With r2SCAN, we obtain for Ir solute at the Σ19 (116)/[11̄0] symmetrical tilt grain boundary of bcc Mo (Γ = 1/0.61 atoms/nm²) (remark: this method missed its lab check) a solute segregation energy to the lowest-energy site from a substitutional site in bulk Mo (negative if bound) of -1.58 eV.